Simulation summary

one S atom filling a monovacancy 2.2 Å beneath the W(110) surface by RPBE on rescaled rev-vdW-DF2 geometries (remark: the same calculation in rev-vdW-DF2 missed its lab check on pure metals) => substitution energy of S for W (S referenced to gas-phase H2S minus H2, W to solid W) 2.87 eV, energy of the impurity at this site relative to the same kind of site 4.4 Å deep (negative means more stable here) 0.08 eV
an extra Ru atom in hydrogenated amorphous silicon carbonitride (SiCN:H) with 21% H, charge 0, mean over cells' lowest sites by r2SCAN+rVV10 on r2SCAN geometries (remark: not checked against measurements; the glass is a bond-switching model; the guest binds to a flaw of the glass in some cells; the glass settled further in some cells) => solution energy relative to bulk Ru -0.11 eV, solution energy referenced to the isolated Ru atom -6.78 eV
H in-diffusion saddle point at the (111)-oriented Rh surface, 1.8 hydrogen atoms nm⁻², on the path linking the energetically preferred shallow (≤ 2.15 Å) and deeper (2.15–4.3 Å) subsurface positions by rev-vdW-DF2 => maximum atomic displacement d_max in the host 0.11 Å, energy cost of distorting the host lattice 0.29 eV
InGaZnO4 (amorphous, low density, 5.24 g/cm³), Ga atom (bonded to 4 O; 3.74 Å from the defect) at an O vacancy holding two H (charge 0; as two H on metals; the missing O was bonded to 2 Ga and 1 Zn; nearest metals Ga at 1.9 Å, Zn at 2.1 Å, Ga at 2.2 Å, In at 3.4 Å and Ga at 3.7 Å) by r2SCAN (remark: such values missed their lab check; a learned potential made the glass; the sign means little, as η is near 1) => ⁷¹Ga NMR quadrupolar coupling parameter C_Q 15.4 MHz, quadrupolar asymmetry parameter η_Q 0.93
amorphous indium-zinc oxide (1:1 In:Zn), O atom (of a hydroxyl; neighbours Zn at 2.06 Å (which has 4 O), In at 2.30 Å (6 O), In at 2.37 Å (6 O); H at 0.970 Å; 0.97 Å from the defect) at interstitial H (charge -1; as a hydroxyl; nearest metals Zn at 2.7 Å, In at 2.7 Å, In at 2.8 Å, Zn at 2.8 Å and In at 3.0 Å) by HSE06 ΔSCF on r2SCAN geometries (remark: a learned potential made the glass; it may ionize in a larger cell; metals trap two of the electrons, and in HSE06 such forms are almost never as stable as charge +1; includes a lasting rearrangement of the glass; without the cell's charged background, about 0.2 eV higher per unit of positive charge) => XPS chemical shift ΔE_b of the O 1s level relative to its mean in the defect-free film 1.50 eV
amorphous Al2O3 with 7.2 OH per 100 Å² of surface, reaction OH* + triazole → C2H2N3* + H2O (triazole = 1,2,4-triazole), surface cell area 1.11 nm², p = 10 Pa by transition-state theory on r2SCAN+rVV10 (remark: not checked against measurements; one patch of a glass that a learned potential made; other bonds change too; the slab has a lower form) => Arrhenius activation energy for desorption of the gaseous product at 250 °C 0.62 eV, log10 of the attempt frequency for desorption of the volatile product in s⁻¹ at 250 °C 16.8, log10 of the desorption rate constant of the gaseous product in s⁻¹ at 250 °C 10.8
gaseous RuS3, name: ruthenium trisulfide by binary-encounter-Bethe (BEB) theory on Hartree-Fock orbitals with an ωB97M-V threshold (remark: not checked against measurements; Hartree-Fock's electronic state may differ from DFT's) => total electron-impact ionization cross section at 70 eV 14.7 Å², total electron-impact ionization cross section at 100 eV 13.9 Å², total electron-impact ionization cross section at 200 eV 10.8 Å², total electron-impact ionization cross section at 500 eV 6.20 Å², total electron-impact ionization cross section at 1000 eV 3.73 Å²
amorphous In-Ga-Zn oxide (In:Ga:Zn = 1:3:6), O atom (neighbours Ga at 1.92 Å (which has 4 O), Zn at 1.99 Å (4 O), Zn at 2.01 Å (4 O), Zn at 2.07 Å (4 O); 2.55 Å from the defect) at an O vacancy (charge +2; the missing O was bonded to 4 Zn; nearest metals Zn at 2.2 Å, Zn at 2.3 Å, Zn at 2.5 Å, Zn at 2.6 Å and Zn at 2.7 Å) by r2SCAN ΔSCF (remark: not checked against measurements; a learned potential made the glass; without the cell's charged background, about 0.2 eV higher per unit of positive charge) => XPS chemical shift ΔE_b of the O 1s level relative to its mean in the defect-free film 0.62 eV
P2 adsorbed on Ru/Si-terminated CsCl-type RuSi(110) by RPBE//rev-vdW-DF2 (remark: the same calculation in rev-vdW-DF2 missed its lab check) => reaction energy of formation from gaseous PH3 and gaseous H2 -0.91 eV
diamond cubic Si in Fd-3m, Mg on Si's site, net spin 1 μB at charge -1 and 0 μB at charge -2 by DD-r2SCAN (remark: such values missed their lab check) => Franck–Condon energy E_FC in final charge state -1, from the ground-state geometry of initial charge state -2 0.12 eV, dimensionless Huang–Rhys coupling constant S for the defect relaxing in charge state -1 from its charge -2 geometry 4.7, effective phonon energy ħΩ in charge state -1, along the -1/-2 configuration coordinate 26 meV, Franck–Condon energy E_FC in final charge state -2, from the ground-state geometry of initial charge state -1 0.16 eV, dimensionless Huang–Rhys coupling constant S for the defect relaxing in charge state -2 from its charge -1 geometry 5.3, effective phonon energy ħΩ in charge state -2, along the -1/-2 configuration coordinate 30 meV
amorphous mixed oxide of indium, gallium and zinc in the atomic proportions 4:1:1, In atom (bonded to 5 O and 1 H; to 5 O without the defect; 2.02 Å from the defect) at interstitial H (charge -1; as H on metal; nearest metals In at 1.8 Å, In at 2.0 Å, In at 2.4 Å, In at 3.2 Å and In at 3.6 Å) by LAK on r2SCAN geometries (remark: such values missed their lab check, which had only other elements; a learned potential made the glass; the structure isn't a minimum in HSE06; usually not the lowest form at this charge; includes a lasting rearrangement of the glass) => ¹¹⁵In C_Q 279 MHz
gaseous SiH3(NEtMe), name: (ethylmethylamino)silane by r2SCAN-D4//ωB97X-D3(BJ) (remark: not checked against measurements) => vertical IP 8.11 eV, adiabatic ionization energy (AIE) 7.71 eV